DFT results

## SO3 [P21/c]
rVV10 results
remark: without LO-TO splitting
highest phonon wavenumber at q = 0 (without LO–TO splitting): 1429 cm^-1

## PdNiSi2 [Pmm2]
HSE06 results
theoretical band gap: 0.00 eV

## Na2YAsO4 [#10]
r²SCAN+D3(BJ) results
average electron effective mass: 0.48 m_e

## Ta2SnVS8 [#25]
LDA results
remark: doubtful: it includes the strain energy of another functional's geometry
formation enthalpy: -0.82 eV atom⁻¹

## Pb5SnS2Te4 [Pm], -3.6% biaxial strain in the (100) plane
r²SCAN results
remark: without LO-TO splitting
highest phonon wavenumber at q = 0 (without LO–TO splitting): 191 cm^-1

## titanium aluminide [#11]
HSEsol results
remark: doubtful
Fermi velocity averaged over the Fermi surface: 2.829 10⁵ m/s

## ordered Cu2SiTe2.5S0.5 [#8]
HSE06 results
theoretical band gap: 0.00 eV

## Rb4AuI3 [#65]
MACE-MPA-0 (machine-learned potential) results
atomic volume: 49.3 Å³ per atom

## Sr2ScNbO6 [#12]
r²SCAN results
static dielectric constant: 41.1

## RbScTe2 [#194]
EV93 results
theoretical E_g (direct): 1.561 eV

## Ta4WTi [#123]
SCAN results
density of states within about 0.2 eV of the Fermi energy: 1.427 states/eV per atom

## ordered Zn0.4Hg0.6Te [#119]
r²SCAN results
remark: without LO-TO splitting
highest phonon wavenumber at q = 0 (without LO–TO splitting): 179 cm^-1